Calculations on AlC (#156) with r2SCAN+rVV10 yield a heat of formation of -0.01 eV per atom. With DFT (r2SCAN), we obtain for Mo₂AlBa₄LiO₁₂ (#227) a heat of formation of -2.85 eV per atom. With r2SCAN+rVV10, we obtain for RuBiLaO₅ (#129) a heat of formation of -1.83 eV per atom. With DFT (r2SCAN), we obtain for Hf₂Au₂O₅ (#14) a heat of formation of -2.47 eV per atom.